DFT results

Calculations on the reaction Zn(C2H5)2(g) + SiH2Cl2(g) → Zn(SiHCl2)(C2H5)(g) + C2H6(g) with PBE0-D3(BJ)//ωB97X-D3(BJ) (remark: not checked against measurements) yield a heat of reaction ΔH at 298 K of -57.3 kJ mol⁻¹.
With ωB97M-V/SMD//B3LYP-D4 with no outer waters, we obtain for the aqueous conversion of [Ga(H2PO4)2(H2O)4]⁺ (octahedral, singlet, ligand bound by 2 phosphoryl O, protonated at phosphoryl O ×4) to [Ga(H2PO4)(H3PO4)(OH)(H2O)3]⁺ (octahedral, singlet, ligand bound by 2 phosphoryl O, protonated at phosphoryl O ×5) (balanced by liquid water; ligand, in any protonation state: phosphate) (remark: not checked against measurements) a standard Gibbs free energy change at 25 °C of 9.8 kJ mol⁻¹.